Pd₃Ta₂Se₈ in Pbam, orthorhombic
functional: r²SCAN shifted to the HSE06 gap
computed energy difference ΔE (absorption onset minus band gap): 0.07 eV
direct absorption onset at α = 10 μm⁻¹: 1.58 eV
direct absorption coefficient at 589 nm: 38 per μm
theoretical maximum power conversion efficiency of a 0.5 μm thick solar cell from direct absorption: 30.5 %

Pd₂LuGe in Pnma, orthorhombic
functional: r2SCAN
5d-projected local density of states at the Fermi level per eV per lutetium atom: 0.33
4f-projected local density of states at the Fermi level per eV per lutetium atom: 0.001
4d-projected local density of states at the Fermi level per eV per palladium atom: 0.14
4s-projected local density of states at the Fermi level per eV per germanium atom: 0.016
4p-projected local density of states at the Fermi level per eV per germanium atom: 0.31